compound, system, theory, remark, vertical level above valence band of orthorhombic Hf0.5Zr0.5O2 (charge 0 to -1) [eV], reorganisation energy released in charge state -1 after vertical charge transition from 0 [eV], vertical level above valence band of orthorhombic Hf0.5Zr0.5O2 (charge -1 to 0) [eV], reorganisation energy released in charge state 0 after vertical charge transition from -1 [eV], mass-weighted displacement ΔQ between charge states 0 and -1 [amu^½ Å]
V_O near the interface of orthorhombic Hf₀.₅Zr₀.₅O₂ with its (100) face on amorphous SiO₂, "5.9 Å from interface 1 on the o-Hf₀.₅Zr₀.₅O₂ side, site with 1 Hf and 2 Zr neighbours", DFT-HSE06, one site in one model; this method missed its lab check, 5.76, 0.70, 4.21, 0.85, 2.5